Calculated properties

gas-phase ion-pair formation e⁻ + SiF2(OMe) → SiF2⁻ + OCH3⁺ (rearranged) + e⁻ by r2SCAN-D4//ωB97X-D3(BJ) (remark: not checked against measurements) => minimum energy thermochemically required for the reaction at 0 K 9.91 eV
the gas-phase ion-pair formation e⁻ + AlMe(NH2) → AlMe⁺ + NH2⁻ + e⁻ by B2GP-PLYP-D3(BJ)//ωB97X-D3(BJ) (remark: not checked against measurements) => minimum energy thermochemically required for the reaction at 0 K 10.03 eV
Mo(CO)⁻ formation by electron attachment to gas-phase MoH(CO) with loss of a neutral hydrogen atom by ωB97M-V//ωB97X-D3(BJ) (remark: not checked against measurements; a ground state's spin is unsure; spin-contaminated) => minimum energy thermochemically required for the reaction at 0 K 2.06 eV
gas-phase dissociative ionization e⁻ + Ni(CO)(PMe3) → Ni(CO)⁺ + PMe3 + 2 e⁻ by ωB97M-V//ωB97X-D3(BJ) (remark: not checked against measurements; far from the other functionals; the double hybrid and the other functionals disagree) => minimum energy thermochemically required for the reaction at 0 K 8.92 eV
gas-phase dissociative electron attachment e⁻ + Mg(vinyl)Cl → MgCl + C2H3⁻ by PBE0-D3(BJ)//ωB97X-D3(BJ) (remark: not checked against measurements) => minimum energy thermochemically required for the reaction at 0 K 2.34 eV
gas-phase dissociative ionization e⁻ + Ti(NMe2)2(OH)2 → Ti(NMe2)2(OH) + OH⁺ + 2 e⁻ by r2SCAN-D4//ωB97X-D3(BJ) (remark: not checked against measurements) => minimum energy thermochemically required for the reaction at 0 K 17.89 eV
dissociative ionization of gas-phase RuBr(CO)3 by electron impact to give Ru(CO)3⁺ + Br + 2e⁻ by r2SCAN-D4//ωB97X-D3(BJ) (remark: not checked against measurements) => minimum energy thermochemically required for the reaction at 0 K 10.72 eV
the gas-phase dissociative ionization e⁻ + MoCp2Br2 → MoCpBr2⁺ + Cp + 2 e⁻ by B2GP-PLYP-D3(BJ)//ωB97X-D3(BJ) (remark: not checked against measurements) => minimum energy thermochemically required for the reaction at 0 K 10.28 eV